Within r2SCAN meta-GGA, O diffusion along the coincidence interface of Mo(110) with Ru(0001) (matched at 15:16 surface cells, rotated by 24.7°, Ru strained by 3% and 0.9%) (remark: this method missed its lab check; an idealized interface) is found to have a segregation energy referenced to the solute's lowest-energy site in bulk Mo (negative values favor segregation) of -1.07 eV.
H diffusion along the coincidence interface of Mo(110) with Ti(0001) (commensurate 15:14 supercell, rotated 0.4°, with Ti strained 1.4%/-0.6%) was studied in DFT (PBEsol) (remark: the same calculation in r2SCAN missed its lab check; an idealized interface; the defect probably lies lower away from the interface; a lower structure of the clean boundary exists), where its segregation energy referenced to the solute's lowest-energy site in bulk Mo (negative values favor segregation) equals -1.10 eV.
F at the Σ17 (530)[001] symmetric tilt grain boundary in bcc Mo (1.15 solute atoms per nm²) was studied in RPBE (remark: the same calculation in r2SCAN missed its lab check), where its impurity segregation energy at its preferred segregation site, relative to its preferred site in bulk molybdenum (negative if bound) equals -2.07 eV.
Within RPBE, W diffusion along the coincidence-site-lattice interface between Mo(110) and Ti-terminated TiN(111) (surface cell ratio 14:13, misorientation 0.8°, ε1 = 0.2% and ε2 = -2.7% in TiN) (remark: the same calculation in r2SCAN missed its lab check; an idealized interface) is found to have a segregation energy referenced to the solute's lowest-energy site in bulk Mo (negative values favor segregation) of 0.01 eV.